Computed values

We ran DFT-r2SCAN on VCoB₃ (space group Cmcm, #63) and found that its enthalpy of formation is -0.31 eV atom⁻¹.
When CdAu₂SnSe₄ (space group C2/c, #15) is calculated with DFT-r2SCAN, the enthalpy of formation is -0.30 eV atom⁻¹.
We ran r²SCAN+U on Ba₅Ni₆O₁₂ (space group P1, #1) and found that its enthalpy of formation is -1.79 eV atom⁻¹.
When KZr₁₁N₁₂ (space group P3̄m1, #164) is calculated with DFT-r2SCAN, the enthalpy of formation is -1.83 eV atom⁻¹.
When Be4As2Te (space group I-4m2) is calculated with DFT-r2SCAN, the enthalpy of formation is -0.23 eV atom⁻¹.
We ran DFT-r2SCAN on LuRhGe2 (space group Pnma) and found that its enthalpy of formation is -0.79 eV atom⁻¹.
We ran DFT-HSE06 on GdLuO₃ (space group R3̄, #148) and found that its enthalpy of formation is -3.56 eV atom⁻¹.
When Li₂CuVS₄ (space group P222, #16) is calculated with DFT-r2SCAN, the enthalpy of formation is -1.07 eV atom⁻¹.
When Y₂Sc₄O₉ (space group P6₃cm, #185) is calculated with DFT-r2SCAN, the enthalpy of formation is -3.81 eV atom⁻¹.
We ran DFT-r2SCAN on Li₃Cd₂SiAs (space group P4̄m2, #115) and found that its enthalpy of formation is -0.36 eV atom⁻¹.
We ran DFT-r2SCAN on TiTaTc2 (space group Fm-3m) and found that its enthalpy of formation is -0.59 eV atom⁻¹.
When Rb₁₀Cu₂Cd₃Sn₃Sb₂ (space group Cmcm, #63) is calculated with DFT-r2SCAN, the enthalpy of formation is -0.32 eV atom⁻¹.